Compound; Space group; Case; Theory; Remark; ³⁵Cl isotropic hyperfine coupling constant [MHz]; Anisotropic ³⁵Cl hyperfine parameter b (A∥ = a + 2b) [MHz]
4H-SiC; -; Cl_C–Si_C, 4H polytype, charge +2, spin 1/2, on the hexagonal site of C and the quasi-cubic site of C, about Cs symmetry, nucleus: Cl with 4 Si at 2.23 to 2.54 Å, part of the defect, 2.54 Å from the atom with the most spin; r2SCAN on HSE06 geometries; "the isotropic part lacks core polarization; in a test radical the isotropic part was over 25% off the all-electron value"; 64.0; 1.44
alpha-Al2O3; R-3c; Cl on O's site next to Si on Al's site, charge +1, spin 1/2, about C1 symmetry, nucleus: Cl with 3 Al at 2.12 to 2.23 Å and 1 Si at 2.38 Å, part of the defect, 2.38 Å from the atom with the most spin; r2SCAN on HSE06 geometries; "this charge is never the stable one; the isotropic part lacks core polarization; in a test radical the isotropic part was over 25% off the all-electron value"; 74.2; 10.3
monoclinic ZrO2; P21/c; Ca on Zr's site next to Cl on O's site, charge 0, spin 1/2, on the O site with 3 Zr at a mean 2.09 Å, about C1 symmetry, nucleus: Cl with 3 O at 2.43 to 2.68 Å, 3 Zr at 2.48 to 2.87 Å and 1 Ca at 2.59 Å, part of the defect, 2.43 Å from the atom with the most spin; PBEsol on HSE06 geometries; "this charge is never the stable one; the isotropic part lacks core polarization; in a test radical the isotropic part was over 25% off the all-electron value"; 45.2; 34.1